Computed values

We ran PBEsol on GeBi2Se2Te2 in Imm2 and found that its volume per atom is 30.1 Å³ per atom. When Ga6Cr6Lu in P6/mmm is calculated with PBE, the volume per atom is 14.7 Å³ per atom.